gaseous InBr3(OMe2)⁺, doublet, cation of: tribromo(dimethyl ether)indium by ωB97X-D3(BJ) → max. Hirshfeld spin on any one Br atom 0.50, Hirshfeld spin population on the dimethyl ether ligand 0.00